{"compound": "clean anatase TiO2(101) surface", "system": "ordered monolayer of the sulfonic acid C12H26O3S (R-SO3H → RSO3* + H*, R = dodecyl, H* on a surface anion)", "method": "optB88-vdW on rev-vdW-DF2 geometries", "remark": "not checked against measurements; a small difference, which magnifies errors", "differential reaction energy per molecule from 2.58 to 3.45 molecules/nm² (negative = favorable) [eV]": -2.7, "differential reaction energy per molecule from 3.45 to 5.17 molecules/nm² (negative = favorable) [eV]": -2.5}
{"compound": "the gas-phase reaction As(OH) → As + OH", "method": "a collision-limit estimate on PBE0-D3(BJ)", "remark": "not checked against measurements", "upper bound on log10(k∞/s⁻¹) at 200 °C": -19.2, "upper bound on log10(k∞/s⁻¹) at 300 °C": -13.2, "upper bound on log10(k∞/s⁻¹) at 400 °C": -9.0}
{"compound": "MoOCl4 adsorbed on the α-cristobalite SiO2 (101) surface (4.9 single silanols nm⁻²)", "system": "not dissociated, surface concentration 0.61E14 cm-2", "method": "RPA+rSE@PBEsol//r²SCAN+rVV10", "remark": "not checked against measurements", "adsorption energy, defined as E(adsorbate/surface) − E(surface) − E(free adsorbate) [eV]": -0.96}
{"compound": "IrAl", "space_group": "Pm-3m", "system": "randomly distributed F_Ir substitutional defects, concentration 6% on the iridium sublattice, 2.8 per 100 sites overall, frozen ions, orientationally averaged", "method": "r²SCAN + Kubo-Greenwood on PBEsol geometries", "remark": "not checked against measurements; the cells have too few levels near the Fermi level for a sure extrapolation; spin-orbit coupling, which is left out, would probably raise it; many defects may have changed form on relaxing", "residual resistivity ρ0 [μΩ·cm]": 58.6, "residual electrical resistivity normalized by defect concentration [μΩ cm per % of sites]": 21}
{"compound": "the reaction CH3N(CH3)CH2CN(CH3)CH3* → CH3N(CH2)CH2CN(CH3)CH3* + H* on Ni(111)", "method": "harmonic transition-state theory on RPBE//rev-vdW-DF2", "log10 k_fwd (s⁻¹) at 200 °C": 4.3, "log10 k_fwd (s⁻¹) at 300 °C": 5.8, "log10 k_fwd (s⁻¹) at 400 °C": 6.9, "log10(k_rev/s⁻¹) at 300 °C, per site at unit coverages": 5.8}
{"compound": "RuCl2(CO)3* → RuCl2(CO)2* + CO* on Ru(0001) precovered with 9.8 H atoms/nm²", "system": "A = 1.02 nm²", "method": "RPBE//rev-vdW-DF2", "energy barrier for the surface reaction from the adsorbed initial state [eV]": 0.12, "energy of the activated complex relative to the reactant in the gas phase [eV]": -1.36, "ΔETS relative to the clean surface (gas-phase reference for both) [eV]": 1.14}
{"compound": "ZnO (P63mc) with La on 6.25% of the Zn sites (2.6×10²¹ cm⁻³)", "system": "periodic array of neutral dopants, at the undoped r2SCAN lattice", "method": "r2SCAN", "remark": "not checked against measurements", "Δ(EF − E_CBM) on switching on spin-orbit coupling for the pristine host in the rigid-band approximation (RBA) at the same n-type carrier density [eV]": 0.000}
{"compound": "clean W(110) vs. AlN(0001) with 75% of the top-layer Al atoms capped by NH2 and the other 25% by NH3", "system": "initial uptake of tetrakis(dimethylamido)hafnium after the inhibitor (dimethylamino)trimethylsilane (100 Pa; a layer with a one-molecule gap in each cell wherever it stays), precursor pressure at the surface 10 Pa", "method": "transition-state theory on r²SCAN+rVV10 (no better than guessing on published processes)", "remark": "this method missed its lab check on sticking probabilities; first steps on ideal surfaces, not a film's selectivity; this approach missed its lab check on selectivity; uptake on W(110) may be too high", "decadic logarithm of the uptake rate ratio r(W(110))/r(AlN) at 150 °C": 8.2, "decadic logarithm of the uptake rate ratio r(W(110))/r(AlN) at 250 °C": 8.2, "decadic logarithm of the uptake rate ratio r(W(110))/r(AlN) at 350 °C": 8.2}